We ran DFT (r2SCAN) on La6Co2In [Immm] and found that its La 5d orbital occupancy per atom is 2.3, its E_F-referenced center of mass of the occupied La 5d partial DOS is -1.37 eV, its La 4f orbital occupancy per atom is 0.2, its E_F-referenced center of mass of the occupied La 4f partial DOS is -1.16 eV, its Co 3d orbital occupancy per atom is 7.9 and its E_F-referenced center of mass of the occupied Co 3d partial DOS is -1.54 eV.
When Ca2Ga2Sn2O9 [Pbcn, No. 60] is calculated with DFT (r2SCAN), the Ga 4s orbital occupancy per atom is 0.5, the occupied Ga 4s band centre relative to the VBM is -5.32 eV, the Ga 4p orbital occupancy per atom is 0.8, the occupied Ga 4p band centre relative to the VBM is -3.03 eV, the Sn 5s orbital occupancy per atom is 0.7 and the occupied Sn 5s band centre relative to the VBM is -6.03 eV.
We ran r2SCAN+rVV10 on Na2UGeSe4 [P2/m, No. 10] and found that its U 6d orbital occupancy per atom is 2.4, its U 5f orbital occupancy per atom is 2.9, its occupied U 5f band centre relative to the VBM is -0.90 eV, its Ge 4s orbital occupancy per atom is 1.9, its occupied Ge 4s band centre relative to the VBM is -6.71 eV and its Ge 4p orbital occupancy per atom is 1.8.
When La3Pd4Al4 [I-43m, No. 217] is calculated with DFT (r2SCAN), the Al 3p orbital occupancy per atom is 2.1 and the E_F-referenced center of mass of the occupied Al 3p partial DOS is -2.79 eV.
When Ba2Pt4Sn3Bi [P-4m2] is calculated with DFT (r2SCAN), the Sn 5p orbital occupancy per atom is 2.9, the E_F-referenced center of mass of the occupied Sn 5p partial DOS is -3.19 eV, the Bi 6s orbital occupancy per atom is 1.8, the E_F-referenced center of mass of the occupied Bi 6s partial DOS is -11.27 eV, the Bi 6p orbital occupancy per atom is 3.4 and the E_F-referenced center of mass of the occupied Bi 6p partial DOS is -3.41 eV.
When Sr2Mg16Al [R3m] is calculated with DFT (r2SCAN), the Al 3p orbital occupancy per atom is 3.6 and the E_F-referenced center of mass of the occupied Al 3p partial DOS is -2.08 eV.
When Cu2Au3 [I4/mmm] is calculated with DFT (r2SCAN), the Cu 3d orbital occupancy per atom is 9.8, the E_F-referenced center of mass of the occupied Cu 3d partial DOS is -2.53 eV, the Au 5d orbital occupancy per atom is 9.8 and the E_F-referenced center of mass of the occupied Au 5d partial DOS is -4.68 eV.
We ran DFT (r2SCAN) on Zr6N5 [C2/m, No. 12] and found that its Zr 4d orbital occupancy per atom is 2.6, its E_F-referenced center of mass of the occupied Zr 4d partial DOS is -3.62 eV, its N 2p orbital occupancy per atom is 4.1 and its E_F-referenced center of mass of the occupied N 2p partial DOS is -5.35 eV.
When Nd2Ni2In [P4/mbm] is calculated with DFT (r2SCAN), the In 5p orbital occupancy per atom is 2.2 and the E_F-referenced center of mass of the occupied In 5p partial DOS is -2.04 eV.
When C10H9CuN2O8 [P-1, No. 2] is calculated with r2SCAN+rVV10, the N 2p orbital occupancy per atom is 3.0, the occupied N 2p band centre relative to the VBM is -6.63 eV, the H 1s orbital occupancy per atom is 0.4, the occupied H 1s band centre relative to the VBM is -8.55 eV, the Cu 3d orbital occupancy per atom is 9.7 and the occupied Cu 3d band centre relative to the VBM is -1.44 eV.
We ran DFT (r2SCAN) on Ti2MoSn [P4/mmm, No. 123] and found that its Sn 5p orbital occupancy per atom is 3.1 and its E_F-referenced center of mass of the occupied Sn 5p partial DOS is -3.48 eV.
We ran r2SCAN+rVV10 on NiSe2Br [C2/m, No. 12] and found that its Ni 3d orbital occupancy per atom is 8.6, its E_F-referenced center of mass of the occupied Ni 3d partial DOS is -2.90 eV, its Se 4p orbital occupancy per atom is 4.2, its E_F-referenced center of mass of the occupied Se 4p partial DOS is -3.75 eV, its Br 4p orbital occupancy per atom is 5.3 and its E_F-referenced center of mass of the occupied Br 4p partial DOS is -2.08 eV.
When Ba2InIrO6 [C2/m, No. 12] is calculated with DFT (r2SCAN), the Ba 5p orbital occupancy per atom is 5.9, the occupied Ba 5p band centre relative to the VBM is -11.98 eV, the In 5s orbital occupancy per atom is 0.5, the occupied In 5s band centre relative to the VBM is -6.72 eV, the In 5p orbital occupancy per atom is 0.7 and the occupied In 5p band centre relative to the VBM is -4.83 eV.
We ran DFT (r2SCAN) on Ti4Rh3 [R-3, No. 148] and found that its Ti 3d orbital occupancy per atom is 2.8, its E_F-referenced center of mass of the occupied Ti 3d partial DOS is -2.29 eV, its Rh 4d orbital occupancy per atom is 8.3 and its E_F-referenced center of mass of the occupied Rh 4d partial DOS is -3.66 eV.
When Ba2FeWO6 [Immm, No. 71] is calculated with r2SCAN+U, the Ba 5p orbital occupancy per atom is 5.9, the occupied Ba 5p band centre relative to the VBM is -12.07 eV, the Fe 3d orbital occupancy per atom is 6.1, the occupied Fe 3d band centre relative to the VBM is -3.67 eV, the W 5d orbital occupancy per atom is 3.0 and the occupied W 5d band centre relative to the VBM is -5.61 eV.
When BaIrO3 [P63mc] is calculated with DFT (r2SCAN), the Ba 5p orbital occupancy per atom is 5.9, the E_F-referenced center of mass of the occupied Ba 5p partial DOS is -12.41 eV, the Ir 5d orbital occupancy per atom is 6.7, the E_F-referenced center of mass of the occupied Ir 5d partial DOS is -3.99 eV, the O 2p orbital occupancy per atom is 4.9 and the E_F-referenced center of mass of the occupied O 2p partial DOS is -4.14 eV.
We ran r2SCAN+rVV10 on Na2SrHgBr6 [R3, No. 146] and found that its Hg 5d orbital occupancy per atom is 10, its occupied Hg 5d band centre relative to the VBM is -5.19 eV, its Br 4p orbital occupancy per atom is 5.7 and its occupied Br 4p band centre relative to the VBM is -1.05 eV.
When CsTl2F3 [Pmc21] is calculated with r2SCAN+rVV10, the Cs 5p orbital occupancy per atom is 5.9, the occupied Cs 5p band centre relative to the VBM is -6.44 eV, the Tl 6s orbital occupancy per atom is 1.7, the occupied Tl 6s band centre relative to the VBM is -3.15 eV, the Tl 6p orbital occupancy per atom is 0.7 and the occupied Tl 6p band centre relative to the VBM is -2.93 eV.
When Ca10Al6Si13N30 [P1, No. 1] is calculated with DFT (r2SCAN), the Al 3p orbital occupancy per atom is 0.9, the occupied Al 3p band centre relative to the VBM is -4.89 eV, the Si 3p orbital occupancy per atom is 1.2, the occupied Si 3p band centre relative to the VBM is -5.77 eV, the N 2p orbital occupancy per atom is 4.6 and the occupied N 2p band centre relative to the VBM is -4.00 eV.
We ran r2SCAN+rVV10 on Cs2Cd2Se2S [C2/m] and found that its S 3p orbital occupancy per atom is 5.4 and its occupied S 3p band centre relative to the VBM is -1.06 eV.
When Sc4Nb2Ga3N3 [C2/c, No. 15] is calculated with DFT (r2SCAN), the Ga 4p orbital occupancy per atom is 2.3, the E_F-referenced center of mass of the occupied Ga 4p partial DOS is -2.44 eV, the N 2p orbital occupancy per atom is 4.1 and the E_F-referenced center of mass of the occupied N 2p partial DOS is -4.95 eV.
We ran r2SCAN+rVV10 on CdH2Cl2 [C2/m, No. 12] and found that its Cd 4d orbital occupancy per atom is 10, its occupied Cd 4d band centre relative to the VBM is -6.26 eV, its H 1s orbital occupancy per atom is 1.0, its occupied H 1s band centre relative to the VBM is -2.68 eV, its Cl 3p orbital occupancy per atom is 5.6 and its occupied Cl 3p band centre relative to the VBM is -1.24 eV.
We ran r2SCAN+rVV10 on La2Ru2I [P63/mmc, No. 194] and found that its La 5d orbital occupancy per atom is 2.0, its E_F-referenced center of mass of the occupied La 5d partial DOS is -2.34 eV, its La 4f orbital occupancy per atom is 0.2, its E_F-referenced center of mass of the occupied La 4f partial DOS is -1.91 eV, its Ru 4d orbital occupancy per atom is 7.2 and its E_F-referenced center of mass of the occupied Ru 4d partial DOS is -2.42 eV.
We ran r2SCAN+U on LaNp4O12 [P-1] and found that its Np 5f orbital occupancy per atom is 3.6, its occupied Np 5f band centre relative to the VBM is -1.58 eV, its O 2p orbital occupancy per atom is 4.5 and its occupied O 2p band centre relative to the VBM is -2.84 eV.